Within r²SCAN, monoclinic Zr$_{5}$Ta [Cm, monoclinic] is found to have a stiffness coefficient c$_{11}$ of 149 GPa, a stiffness coefficient c$_{12}$ of 87.8 GPa, a stiffness coefficient c$_{13}$ of 69.5 GPa, a stiffness coefficient c$_{22}$ of 125 GPa, a stiffness coefficient c$_{23}$ of 90.6 GPa and a stiffness coefficient c$_{33}$ of 140 GPa.
Within r2SCAN+U, triclinic Gd$_{5}$Mo$_{2}$O$_{12}$ [P1, triclinic] is found to have a compression modulus of 153 GPa.
Within r2SCAN+rVV10, Fr5PdO2Se [P4/mmm] is found to have a Pd local moment of 0.40 Bohr magnetons and an O local moment of 0.26 Bohr magnetons.
C12H13F3N2O4 [P21] was studied in HSE06, where its theoretical energy gap equals 5.38 eV.